DFT-r2SCAN gives AgBrCl (P-1) (wavelength: 633, thickness: 10) a CIELAB b* of 8, a chroma C* of 9, a flat-surface solar absorptance of 63 %, a visible light transmittance of a film 10 nm thick of 68 %, a width of the photon-energy interval showing hyperbolic behaviour of 1.36 eV and a polarization contrast in reflectance at 633 nm of 50 points.

DFT-PBEsol predicts that BMg2Pt2 (P4/mbm) (wavelength: 633, thickness: 10) has a CIELAB b* of -5, a chroma C* of 5, a flat-surface solar absorptance of 41 %, a visible light transmittance of a film 10 nm thick of 41 %, a width of the photon-energy interval showing hyperbolic behaviour of 0.00 eV and a polarization contrast in reflectance at 633 nm of 42 points.

DFT-PBEsol predicts that InMgPt (F-43m) (wavelength: 633, thickness: 10) has a CIELAB b* of 18, a chroma C* of 18, a flat-surface solar absorptance of 25 %, a visible light transmittance of a film 10 nm thick of 43 %, a width of the photon-energy interval showing hyperbolic behaviour of 0.00 eV and a polarization contrast in reflectance at 633 nm of 0 points.

DFT-r2SCAN gives AgPd2Se3Te3 (R3) (wavelength: 633, thickness: 10) a CIELAB b* of 1, a chroma C* of 2, a flat-surface solar absorptance of 24 %, a visible light transmittance of a film 10 nm thick of 17 %, a width of the photon-energy interval showing hyperbolic behaviour of 0.00 eV and a polarization contrast in reflectance at 633 nm of 3 points.